formula & space group & system & method & result & lab value \\
\hline
O2 S1 Sc2 & Fddd & - & HSE06 & calculated least direct gap 3.73 eV; calculated band gap with spin-orbit coupling 3.71 eV & - \\
Al4 Cu1 Pd1 Sc2 & Amm2 & - & r2SCAN & interband ε2 (3 eV) 13; interband ε2 (5 eV) 13 & - \\
Fe6 In6 Y1 & Immm & - & r2SCAN & resistivity times mean free path along worst axis 24.8 ×10⁻¹⁶ Ω m²; spin polarisation of current 59 % & - \\
rhombohedral PbNb$_{2}$O$_{6}$ & R3m & - & r2SCAN & energy above hull 7 meV/atom; cohesive energy 6.24 eV/atom; density 6.55 g/cm³; formation energy with spin-orbit coupling -2.565 eV/atom & density = 6.48 g/cm³ (changbaiite) \\
VC$_{10}$O$_{6}$N$_{3}$H$_{8}$ & C2 & - & r2SCAN+rVV10 & hole mass (at 5° from the normal to the bc plane) 2.8 m_e; hole mass (along b) 14 m_e; hole mass (at 5° from c) 24 m_e & - \\
Al5 Ba4 Ge1 Sr1 & P$\bar{6}$m2 & - & r2SCAN & mean Bader basin volume (Ba) 30.0 Å³; mean Bader basin volume (Sr) 23.8 Å³; mean Bader basin volume (Al) 27.5 Å³; mean Bader basin volume (Ge) 55.4 Å³ & - \\
Cd1 P1 Sb1 & C2 & - & HSE06 & calculated band gap 0.71 eV & - \\
uklonskovite (NaMg(SO$_{4}$)F·2H$_{2}$O) & - & - & r2SCAN & bulk modulus 47 GPa & - \\
Fe2 Hf3 Pd1 & P4/mmm & - & r2SCAN & states at Fermi level with spin-orbit coupling 0.52 per eV per atom & - \\
C$_{16}$H$_{16}$N$_{2}$O$_{5}$Zn & P$\bar{1}$ & - & r2SCAN+rVV10 & field gradient Vzz (Zn) -3.76 ×10²¹ V/m²; field gradient's asymmetry (Zn) 0.79; quadrupole coupling size (Zn) 11.1 MHz; highest NQR line (Zn) 3.04 MHz & - \\
Au1 Pd2 & I4/mmm & - & r2SCAN & formation energy -0.05 eV/atom & - \\
ReB2-type RuB2 & P63/mmc & 99Ru Mössbauer spectrum & r2SCAN & isomer shift against Ru metal (Ru) -0.22 mm/s; quadrupole coupling (Ru) -0.35 mm/s; field gradient Vzz (Ru) -4.53 ×10²¹ V/m²; field gradient's asymmetry (Ru) 0.00 & - \\
Pd1 Se2 & P2$_{1}$/c & - & r2SCAN+rVV10 & shear modulus 21.0 GPa; Young's modulus 54.0 GPa; Poisson ratio 0.29; density 6.68 g/cm³; hydrostatic bulk modulus 31.4 GPa; universal anisotropy index 12 & Pd1 Se2 (distorted pyrite-type orthorhombic, Pbca): density = 6.77 g/cm³ \\
K2 O6 Os1 Rb3 & C2/m & - & r2SCAN & formation energy -1.51 eV/atom & - \\
Al1 As1 In2 Se3 & Cm & - & r2SCAN+rVV10 & hole mass (along b) 0.34 m_e; hole mass (at 2° from c) 2.7 m_e; hole mass (at 2° from the normal to the bc plane) 9.8 m_e & - \\
Ir1 V1 & Cmcm & - & r2SCAN & states at the Fermi level 0.34 per eV per atom & - \\
Cl6 H5 O2 Sb1 & C2/c & - & r2SCAN+rVV10 shifted to the HSE06 gap & onset of direct absorption at 1 per μm 3.49 eV; calculated onset above band gap 0.31 eV; onset of direct absorption at 10 per μm 3.74 eV; direct absorption at 589 nm 0.00 per μm; efficiency of an ideal solar cell 0.5 μm thick by direct absorption 1.3 % & - \\
Cu1 S5 Sn2 Ti1 & Cmc2$_{1}$ & - & r2SCAN+rVV10 & states at the Fermi level per eV per atom of its element (Cu 3d) 0.10; states at the Fermi level per eV per atom of its element (Ti 3d) 0.10; states at the Fermi level per eV per atom of its element (Sn 5s) 0.14; states at the Fermi level per eV per atom of its element (Sn 5p) 0.079; states at the Fermi level per eV per atom of its element (S 3p) 0.13 & - \\
Zr2V2Rh & I4/mmm & - & r2SCAN & plasma frequency 2.87 eV; rms Fermi velocity 2.74 ×10⁵ m/s; resistivity times mean free path 18.0 ×10⁻¹⁶ Ω m²; lowest plasma frequency 2.17 eV; highest plasma frequency 3.17 eV; resistivity times mean free path along best axis 15.3 ×10⁻¹⁶ Ω m² & - \\
LaIr2SnP & P4/nmm & - & r2SCAN & reflectance (450 nm) 43 %; reflectance (550 nm) 41 %; reflectance (633 nm) 43 %; reflectance (650 nm) 43 % & - \\
As1 P1 V1 & C2/m & - & r2SCAN & mean Bader basin volume (V) 9.3 Å³; mean Bader basin volume (As) 18.2 Å³; mean Bader basin volume (P) 16.6 Å³ & - \\
Tl2F3 & C2/m & - & r2SCAN & calculated least direct gap with spin-orbit coupling 2.22 eV & - \\
Ge4 Ir3 Ni1 Y2 & P$\bar{4}$m2 & - & r2SCAN & nearest neighbours (Ir–Ge) 2.42 Å; nearest neighbours (Ni–Ge) 2.45 Å; nearest neighbours (Y–Ir) 3.16 Å & - \\
HfZrTiNi2Pd2As4 & Pm & - & r2SCAN & states at the Fermi level per eV per atom of its element (As 4p) 0.075 & - \\